First-principles data

formula; space group; case; method; work function [eV]
Co3Ga2Ge; Cmmm; (110) surface plane, outermost layer a half layer of Ge, subsurface Co; r2SCAN; 4.6